Relaxed structures from a DFT study of interstitial F at the In core of the 30° Shockley partial in InP (F-43m)

They can include metastable forms and reference structures, such as a clean host or a free molecule. Learned potentials proposed many of the starting structures, and made any amorphous part.

The defect in the perfect supercell (FIn288P288), relaxed in r2SCAN:
577
Lattice="21.7031 -20.4618 0 21.7031 20.4618 0 0 0 16.707" pbc="T T T"
P 21.702 -17.9 0.001
In 24.114 -17.05 0.002
P 16.883 -14.472 0.001
P 24.112 -14.492 0.001
In 19.297 -13.628 0.001
In 26.523 -13.644 0.003
P 12.057 -11.069 0.001
P 19.295 -11.073 0
P 26.521 -11.085 0.002
In 14.47 -10.221 0.001
In 21.706 -10.225 0
In 28.929 -10.236 0.009
P 14.47 -7.666 0
P 21.708 -7.669 0
P 28.943 -7.674 -0.001
In 9.644 -6.816 0
In 16.882 -6.818 0
In 24.118 -6.817 0
In 31.356 -6.832 0.026
P 9.644 -4.26 0
P 16.883 -4.262 0
P 24.119 -4.26 -0.001
P 38.578 -4.265 0.001
In 4.82 -3.409 0
In 12.057 -3.412 0
In 19.294 -3.412 0
In 26.527 -3.404 0
P 4.818 -0.853 0
P 12.056 -0.856 0.001
P 19.295 -0.856 0
P 26.528 -0.848 0
P 40.993 -0.847 0
P 33.747 -0.738 0.021
In 0.002 0.004 0.002
In 7.231 -0.006 0.001
In 14.469 -0.01 0.001
In 21.705 0 0
In 28.934 0.012 0.004
In 36.183 0.056 0.019
P 14.47 2.548 0.001
P 7.229 2.551 0.001
P 21.705 2.557 0
P 28.937 2.568 0.001
P 36.175 2.602 0.004
In 9.643 3.393 0.002
In 16.883 3.392 0.001
In 24.115 3.412 0
In 31.339 3.441 0.005
In 38.592 3.438 0.004
P 16.886 5.95 0.003
P 9.64 5.951 0.002
P 24.115 5.97 0
P 31.345 5.993 0.002
In 12.055 6.785 0.004
In 19.295 6.81 0.003
In 26.525 6.826 0
In 33.759 6.839 0.002
P 12.056 9.346 0.003
P 19.295 9.37 0.003
P 26.525 9.383 0
In 21.706 10.228 0
In 28.935 10.24 0
P 21.703 12.787 0.003
P 28.934 12.796 0
In 24.116 13.643 0.001
P 24.11 16.2 0
In 19.298 17.055 0.003
In 33.695 -3.267 0.117
In 14.499 10.117 0.052
P 14.51 12.691 0.073
In 20.499 -17.044 2.089
P 20.497 -14.488 2.089
P 27.728 -14.497 2.09
In 15.676 -13.626 2.091
In 22.908 -13.639 2.09
P 15.675 -11.071 2.089
P 22.908 -11.082 2.089
P 30.14 -11.093 2.09
In 10.85 -10.22 2.089
In 18.088 -10.224 2.089
In 25.317 -10.231 2.091
P 10.85 -7.665 2.089
P 18.089 -7.668 2.088
P 25.323 -7.673 2.088
P 32.547 -7.695 2.103
In 13.263 -6.817 2.089
In 20.5 -6.819 2.088
In 27.732 -6.82 2.089
In 34.938 -6.828 2.1
P 6.025 -4.259 2.089
P 13.263 -4.261 2.089
P 20.502 -4.263 2.088
P 27.733 -4.262 2.087
P 34.969 -4.263 2.085
In 8.438 -3.41 2.089
In 15.676 -3.413 2.089
In 22.912 -3.409 2.088
In 30.139 -3.408 2.091
In 37.379 -3.395 2.092
P 1.203 -0.85 2.09
P 8.437 -0.854 2.089
P 15.676 -0.857 2.089
P 22.911 -0.852 2.088
P 30.143 -0.847 2.089
P 37.378 -0.84 2.09
In 3.616 0.001 2.089
In 10.85 -0.008 2.09
In 18.088 -0.008 2.089
In 25.32 0.004 2.089
In 39.794 0.012 2.09
In 32.532 0.061 2.123
P 10.85 2.549 2.091
P 18.09 2.549 2.09
P 3.615 2.558 2.09
P 25.321 2.561 2.088
P 32.546 2.606 2.1
P 39.789 2.567 2.089
In 6.027 3.406 2.089
In 13.263 3.392 2.091
In 20.499 3.406 2.089
In 27.729 3.419 2.09
In 34.964 3.439 2.097
P 13.265 5.95 2.094
P 20.5 5.964 2.09
P 27.731 5.975 2.089
P 34.965 5.991 2.091
In 8.436 6.809 2.09
In 15.684 6.772 2.103
In 22.91 6.821 2.089
In 30.138 6.837 2.091
P 15.701 9.327 2.132
P 22.909 9.379 2.089
P 30.14 9.392 2.089
In 10.849 10.203 2.092
In 18.098 10.226 2.091
In 25.32 10.234 2.088
P 18.083 12.789 2.088
P 25.318 12.791 2.09
In 20.499 13.642 2.09
In 27.729 13.647 2.088
P 20.495 16.2 2.091
In 22.91 17.055 2.089
In 21.704 -20.457 4.178
P 21.702 -17.9 4.177
In 24.114 -17.049 4.178
P 16.879 -14.486 4.177
P 24.113 -14.492 4.177
In 19.292 -13.636 4.177
In 26.524 -13.643 4.178
P 12.056 -11.07 4.178
P 19.292 -11.079 4.177
P 26.525 -11.085 4.177
In 14.468 -10.222 4.178
In 21.703 -10.229 4.178
In 28.935 -10.235 4.179
P 14.47 -7.667 4.177
P 21.706 -7.672 4.176
P 28.935 -7.676 4.178
In 9.644 -6.814 4.177
In 16.882 -6.819 4.177
In 24.115 -6.819 4.176
In 31.34 -6.821 4.189
P 9.644 -4.258 4.177
P 16.883 -4.263 4.177
P 24.118 -4.262 4.176
P 31.35 -4.263 4.176
P 38.581 -4.258 4.176
In 4.821 -3.407 4.177
In 12.057 -3.411 4.177
In 19.295 -3.415 4.176
In 26.526 -3.408 4.178
In 33.758 -3.405 4.183
P 4.82 -0.85 4.177
P 12.057 -0.855 4.178
P 19.296 -0.859 4.176
P 26.526 -0.85 4.177
P 33.76 -0.845 4.175
P 40.993 -0.847 4.177
In 7.233 -0.001 4.177
In 14.47 -0.009 4.178
In 21.705 -0.002 4.177
In 28.933 0.006 4.178
In 36.17 0.014 4.18
P 14.472 2.548 4.179
P 7.233 2.557 4.177
P 21.706 2.556 4.176
P 28.935 2.564 4.178
P 36.17 2.569 4.177
In 9.645 3.404 4.178
In 16.886 3.39 4.182
In 24.114 3.412 4.176
In 31.337 3.439 4.189
In 38.583 3.421 4.178
P 16.891 5.946 4.191
P 9.645 5.963 4.177
P 24.115 5.97 4.176
P 31.343 5.992 4.181
In 12.058 6.807 4.179
In 19.297 6.816 4.178
In 26.524 6.827 4.176
In 33.757 6.838 4.18
P 12.059 9.368 4.18
P 19.297 9.376 4.181
P 26.525 9.384 4.176
In 14.466 10.225 4.185
In 21.707 10.231 4.179
In 28.933 10.244 4.175
P 14.468 12.789 4.175
P 21.701 12.79 4.178
P 28.934 12.799 4.177
In 16.88 13.646 4.177
In 24.113 13.645 4.177
P 24.111 16.202 4.178
In 19.292 17.059 4.178
In 20.498 -17.046 6.265
P 20.497 -14.49 6.265
P 27.731 -14.495 6.265
In 15.674 -13.633 6.265
In 22.908 -13.639 6.265
P 15.674 -11.077 6.265
P 22.909 -11.082 6.265
P 30.142 -11.088 6.266
In 10.849 -10.218 6.265
In 18.086 -10.227 6.265
In 25.319 -10.231 6.265
P 10.85 -7.663 6.265
P 18.088 -7.671 6.265
P 25.32 -7.673 6.266
P 32.557 -7.678 6.266
In 13.263 -6.816 6.265
In 20.5 -6.821 6.265
In 27.727 -6.82 6.266
In 34.966 -6.821 6.268
P 6.025 -4.257 6.265
P 13.264 -4.261 6.265
P 20.501 -4.264 6.265
P 27.734 -4.262 6.265
P 34.969 -4.261 6.266
In 8.438 -3.408 6.265
In 15.676 -3.414 6.265
In 22.911 -3.411 6.265
In 30.141 -3.405 6.266
In 37.379 -3.4 6.266
P 8.438 -0.851 6.265
P 15.677 -0.858 6.265
P 22.91 -0.853 6.265
P 1.204 -0.849 6.265
P 30.143 -0.848 6.264
P 37.376 -0.844 6.265
In 3.616 0.002 6.265
In 10.851 -0.003 6.265
In 18.091 -0.014 6.265
In 25.318 0.003 6.265
In 32.552 0.01 6.263
In 39.789 0.009 6.265
P 18.095 2.541 6.265
P 3.616 2.559 6.265
P 10.852 2.554 6.265
P 25.318 2.56 6.265
P 32.552 2.568 6.264
P 39.788 2.565 6.265
In 6.027 3.409 6.265
In 13.265 3.4 6.265
In 20.501 3.406 6.265
In 27.726 3.417 6.264
In 34.962 3.424 6.265
P 13.266 5.959 6.266
P 20.503 5.965 6.265
P 27.729 5.975 6.264
P 34.964 5.979 6.265
In 8.439 6.814 6.265
In 15.675 6.812 6.266
In 22.912 6.821 6.265
In 30.133 6.845 6.263
P 15.677 9.374 6.266
P 22.912 9.379 6.265
P 30.138 9.398 6.264
In 10.848 10.223 6.266
In 18.088 10.231 6.265
In 25.322 10.236 6.265
P 18.082 12.791 6.266
P 25.317 12.793 6.266
In 20.496 13.644 6.266
In 27.729 13.648 6.265
P 20.494 16.202 6.266
In 22.907 17.055 6.266
In 31.34 -6.82 8.344
In 33.758 -3.405 8.349
In 36.169 0.015 8.35
In 16.886 3.389 8.348
In 31.335 3.445 8.336
P 16.892 5.945 8.34
P 31.343 5.996 8.347
In 33.757 6.839 8.35
P 19.297 9.376 8.35
In 14.465 10.226 8.347
In 21.704 -20.457 8.353
P 21.702 -17.9 8.353
In 24.114 -17.049 8.353
P 16.879 -14.485 8.353
P 24.113 -14.492 8.353
In 19.292 -13.635 8.353
In 26.524 -13.642 8.353
P 12.056 -11.069 8.352
P 19.292 -11.079 8.353
P 26.525 -11.084 8.354
In 14.469 -10.222 8.352
In 21.703 -10.229 8.353
In 28.935 -10.235 8.352
P 14.47 -7.667 8.353
P 21.706 -7.672 8.354
P 28.935 -7.676 8.354
In 9.644 -6.814 8.354
In 16.882 -6.819 8.353
In 24.116 -6.819 8.354
P 9.644 -4.259 8.353
P 16.883 -4.263 8.354
P 24.118 -4.262 8.354
P 31.351 -4.262 8.355
P 38.581 -4.258 8.356
In 4.821 -3.407 8.354
In 12.057 -3.412 8.353
In 19.295 -3.415 8.354
In 26.526 -3.407 8.352
P 4.82 -0.85 8.354
P 12.057 -0.855 8.353
P 19.296 -0.858 8.355
P 26.525 -0.85 8.353
P 33.759 -0.844 8.352
P 40.993 -0.847 8.353
In 7.233 -0.001 8.354
In 14.47 -0.009 8.353
In 21.705 -0.002 8.354
In 28.932 0.007 8.35
P 14.472 2.548 8.352
P 7.233 2.557 8.353
P 21.706 2.556 8.354
P 28.935 2.565 8.351
P 36.17 2.57 8.352
In 9.645 3.404 8.353
In 24.115 3.412 8.354
In 38.583 3.421 8.352
P 9.646 5.963 8.354
P 24.116 5.969 8.354
In 12.058 6.807 8.352
In 19.297 6.815 8.352
In 26.525 6.826 8.353
P 12.059 9.368 8.351
P 26.525 9.383 8.354
In 21.708 10.231 8.352
In 28.934 10.243 8.354
P 14.468 12.79 8.361
P 21.7 12.79 8.353
P 28.934 12.798 8.354
In 16.88 13.646 8.354
In 24.113 13.645 8.354
P 24.111 16.202 8.354
In 19.292 17.059 8.353
In 20.499 -17.044 10.441
P 20.497 -14.488 10.441
P 27.728 -14.497 10.441
In 15.676 -13.625 10.439
In 22.909 -13.638 10.441
P 15.676 -11.07 10.441
P 22.908 -11.081 10.441
P 30.14 -11.092 10.441
In 10.85 -10.22 10.441
In 18.088 -10.223 10.441
In 25.317 -10.23 10.44
P 10.85 -7.665 10.441
P 18.089 -7.668 10.442
P 25.323 -7.672 10.443
P 32.548 -7.694 10.429
In 13.263 -6.817 10.441
In 20.501 -6.819 10.442
In 27.732 -6.82 10.443
In 34.939 -6.827 10.439
P 6.025 -4.259 10.442
P 13.263 -4.261 10.442
P 20.502 -4.263 10.443
P 27.733 -4.261 10.443
In 8.438 -3.41 10.442
In 15.676 -3.413 10.442
In 22.911 -3.409 10.442
In 30.139 -3.406 10.439
In 37.378 -3.394 10.44
P 1.203 -0.85 10.441
P 8.437 -0.854 10.441
P 15.677 -0.857 10.442
P 22.911 -0.852 10.442
P 30.142 -0.845 10.439
P 37.378 -0.839 10.439
In 3.616 0.001 10.442
In 10.85 -0.008 10.441
In 18.089 -0.008 10.442
In 25.32 0.004 10.441
In 39.794 0.012 10.441
In 32.526 0.074 10.396
P 10.85 2.549 10.44
P 18.09 2.549 10.441
P 3.615 2.558 10.441
P 25.321 2.561 10.442
P 32.544 2.616 10.425
P 39.789 2.568 10.441
In 6.027 3.406 10.442
In 13.263 3.391 10.44
In 20.499 3.405 10.441
In 27.73 3.419 10.44
In 34.965 3.441 10.432
P 13.265 5.949 10.437
P 20.5 5.964 10.44
P 27.731 5.975 10.441
P 34.965 5.993 10.438
In 8.436 6.809 10.441
In 15.685 6.77 10.427
In 22.91 6.821 10.442
In 30.138 6.838 10.439
P 15.702 9.324 10.397
P 22.909 9.379 10.441
P 30.14 9.392 10.441
In 10.849 10.204 10.44
In 18.098 10.225 10.439
In 25.32 10.234 10.442
P 18.082 12.788 10.443
P 25.318 12.791 10.441
In 20.498 13.642 10.441
In 27.729 13.647 10.442
P 20.495 16.2 10.44
In 22.909 17.055 10.442
P 34.967 -4.26 10.451
In 33.687 -3.233 12.403
P 21.702 -17.9 12.529
In 24.114 -17.05 12.529
P 16.884 -14.47 12.529
P 24.112 -14.492 12.529
In 19.298 -13.627 12.529
In 26.523 -13.643 12.528
P 12.057 -11.068 12.53
P 19.295 -11.072 12.53
P 26.522 -11.084 12.528
In 14.47 -10.221 12.53
In 21.706 -10.225 12.53
In 28.93 -10.233 12.522
P 14.47 -7.665 12.53
P 21.708 -7.669 12.531
P 28.946 -7.671 12.533
In 9.644 -6.816 12.53
In 16.882 -6.817 12.53
In 24.118 -6.817 12.531
In 31.36 -6.828 12.507
P 9.644 -4.26 12.53
P 16.883 -4.261 12.53
P 24.119 -4.26 12.531
P 31.359 -4.261 12.537
P 38.576 -4.267 12.53
In 4.82 -3.409 12.531
In 12.057 -3.412 12.53
In 19.294 -3.412 12.53
In 26.527 -3.404 12.531
P 4.818 -0.853 12.53
P 12.056 -0.856 12.53
P 19.295 -0.856 12.53
P 26.528 -0.847 12.53
P 40.993 -0.848 12.53
P 33.741 -0.711 12.498
In 0.002 0.004 12.529
In 7.231 -0.006 12.53
In 14.469 -0.01 12.53
In 21.705 0 12.53
In 28.934 0.013 12.525
In 36.184 0.059 12.509
P 14.47 2.548 12.53
P 7.229 2.551 12.53
P 21.705 2.557 12.53
P 28.937 2.568 12.529
P 36.175 2.605 12.525
In 9.642 3.392 12.529
In 16.883 3.392 12.53
In 24.115 3.412 12.53
In 31.339 3.441 12.525
In 38.593 3.44 12.526
P 16.886 5.95 12.528
P 9.639 5.95 12.528
P 24.115 5.97 12.53
P 31.345 5.993 12.529
In 12.054 6.783 12.526
In 19.295 6.809 12.528
In 26.525 6.826 12.53
In 33.759 6.839 12.529
P 12.056 9.344 12.528
P 19.295 9.369 12.528
P 26.525 9.383 12.53
In 14.499 10.111 12.478
In 21.706 10.228 12.53
In 28.935 10.24 12.53
P 14.511 12.681 12.462
P 21.704 12.787 12.527
P 28.934 12.796 12.53
In 16.901 13.63 12.548
In 24.116 13.643 12.529
P 24.11 16.2 12.531
In 19.297 17.054 12.528
F 34.889 -5.367 14.534
In 20.515 -17.028 14.619
P 20.504 -14.475 14.619
P 27.711 -14.514 14.619
In 15.677 -13.624 14.619
In 22.916 -13.631 14.619
P 15.676 -11.069 14.619
P 22.913 -11.075 14.619
P 30.088 -11.137 14.619
In 10.85 -10.22 14.619
In 18.089 -10.222 14.619
In 25.322 -10.226 14.619
P 32.475 -7.785 14.621
P 10.85 -7.665 14.619
P 18.089 -7.667 14.619
P 25.327 -7.669 14.619
In 34.968 -7.596 14.623
In 13.263 -6.816 14.619
In 20.501 -6.818 14.619
In 27.735 -6.815 14.619
P 6.025 -4.26 14.619
P 13.263 -4.261 14.619
P 20.501 -4.261 14.619
P 27.738 -4.257 14.619
P 34.956 -3.685 14.608
In 8.438 -3.411 14.619
In 15.676 -3.413 14.619
In 22.911 -3.408 14.619
In 30.142 -3.394 14.618
In 37.508 -3.276 14.619
P 1.2 -0.853 14.619
P 8.437 -0.855 14.619
P 15.676 -0.856 14.619
P 22.912 -0.851 14.619
P 30.141 -0.839 14.618
P 37.399 -0.745 14.618
In 3.612 -0.004 14.619
In 10.85 -0.009 14.619
In 18.088 -0.008 14.619
In 25.32 0.005 14.618
In 32.529 0.061 14.618
In 39.828 0.057 14.618
P 10.849 2.548 14.619
P 18.09 2.548 14.619
P 3.607 2.552 14.619
P 25.321 2.562 14.619
P 32.548 2.606 14.619
P 39.803 2.602 14.618
In 6.019 3.393 14.619
In 13.263 3.391 14.619
In 20.499 3.406 14.619
In 27.73 3.419 14.618
In 34.966 3.441 14.618
P 13.263 5.949 14.619
P 20.499 5.964 14.619
P 27.731 5.975 14.618
P 34.966 5.993 14.619
In 8.419 6.771 14.619
In 15.679 6.785 14.619
In 22.91 6.82 14.619
In 30.139 6.838 14.619
P 15.677 9.346 14.62
P 22.909 9.378 14.619
P 30.141 9.392 14.619
In 10.788 10.109 14.619
In 18.09 10.204 14.619
In 25.321 10.234 14.619
P 18.102 12.767 14.619
P 25.318 12.791 14.619
In 20.513 13.641 14.619
In 27.73 13.645 14.619
P 20.493 16.198 14.619
In 22.908 17.053 14.619
P 31.355 -4.266 16.701
In 16.904 13.632 16.69
